[a mean-field microkinetic model on rev-vdW-DF2 (worse than guessing on published processes)] Ir(cod)Cp/purge/N₂H₄/purge cycle for thermal ALD of Ir on Ir(211), doses: 10 Pa for 2 s then 100 Pa for 10 s, with 5 s purges, cod: 1,5-cyclooctadiene (remark: this model missed its lab check; every site acts as a step edge in the model; the model has no sink for the precursor's carbon, so any that stays limits growth; rests on which adsorbates are assumed to crowd each other; the precursor may go on decomposing, so the real window may end far lower; the film may be impure; near this end, the cycles swing, perhaps falsely, and their mean is taken): T_low of the atomic layer deposition window, scanned from 50 to 400 °C = 350 °C
[a mean-field microkinetic model on r2SCAN+rVV10//rev-vdW-DF2 (worse than guessing on published processes)] three-step CpRh(η4-C4H6)/O₂/H₂ thermal ALD process for Rh on Rh(111), doses: 10 Pa for 2 s then 100 Pa for 10 s then 100 Pa for 10 s, with 5 s purges (remark: this model missed its lab check; the precursor already loosens a ligand as it lands; the model has no sink for the precursor's carbon, so any that stays limits growth; the slab's lower magnetic state isn't used): T_low of the atomic layer deposition window, scanned from 50 to 400 °C = 150 °C
[a mean-field microkinetic model on r2SCAN+rVV10//rev-vdW-DF2 (worse than guessing on published processes)] Ru(PF₃)₅/N₂O thermal ALD process for Ru on Ru(0001), doses: 10 Pa for 2 s then 100 Pa for 10 s, with 5 s purges (remark: this model missed its lab check): T_low of the atomic layer deposition window, scanned from 50 to 400 °C = 300 °C, ALD process window, max. temperature (50–400 °C scanned) = 400 °C
[a mean-field microkinetic model on r2SCAN+rVV10//rev-vdW-DF2 (worse than guessing on published processes)] MoOF₄/Si₂H₆ thermal ALD process for Mo on Mo(110), doses: 10 Pa for 2 s then 100 Pa for 10 s, with 5 s purges (remark: this model missed its lab check; some by-products' volatility is assumed): T_low of the atomic layer deposition window, scanned from 50 to 400 °C = 100 °C, ALD process window, max. temperature (50–400 °C scanned) = 400 °C